Calculated properties

Compound	Symmetry	Case	Theory	Remark	Result
zinc-blende gallium antimonide	F-43m	under uniaxial strain of -0.8% in the [001] direction	LDA	-	strain energy per atom 0.388 meV atom⁻¹; uniaxial stress (tension positive) -0.493 GPa
Ge2SeTe	R-3m	-	PW91	-	calculated energy band gap 0.30 eV
ZnHgTe2	P3m1	-	PET-MAD-S 1.6 (machine-learned potential)	-	average volume per atom 31.9 Å^3/atom
AlGaP2	P-4m2	(001)-plane biaxial strain: -3%	WC	-	me* 0.36 mₑ
zinc-blende SiGe	-	(001) plane strained biaxially by +1.6%, remaining dimensions unchanged	PBEsol	doubtful	ε(0) 15.7
Zn3CdF8	Pm-3m	-	GW (G0W0@PBE)	-	calculated energy band gap 5.53 eV
GeBrI	-	two-dimensional (2D) nanosheet, isotropic in-plane strain of +1%	PBEsol	doubtful	ionization energy 6.37 eV
L12 MgAg3	Pm-3m	(001) plane strained biaxially by +1.5%, remaining dimensions unchanged	EAM (force field)	-	strain energy per atom 4.162 meV atom⁻¹; avg. in-plane stress (+ = tension) 2.334 GPa